Calculations on the Pd2YSi(11-20) surface in No. 194 (d_slab = 10.6 Å) with HSE06 yield a near-Fermi-level density of states (DOS, window half-width ≈ 0.2 eV) of 0.447 states/eV per atom.
Calculations on the Sn4Pt(001) surface in No. 125 (d_slab = 11.2 Å) with PBEsol (remark: doubtful) yield a near-Fermi-level density of states (DOS, window half-width ≈ 0.2 eV) of 0.456 states/eV per atom.